{"formula": "Ba2SrCaAu", "sg": "P4/mmm", "xc": "r²SCAN", "(ρλ)_max (worst transport axis) [×10⁻¹⁶ Ω m²]": 40.3}
{"formula": "MgScAlS4", "sg": "Imma", "xc": "r²SCAN", "splitting of the top two valence bands [eV]": 0.00}